First-principles data

gas-phase reaction CH3CH2N(CH3)CH3 → N(CH3)2 + C2H5
functional: a collision-limit estimate on ωB97M-V//PBE0-D3(BJ) with Lindemann falloff
remark: not checked against measurements
upper-limit log10 k (k in s⁻¹) at 300 °C with 100 Pa of N<sub>2</sub> as bath gas: -9.0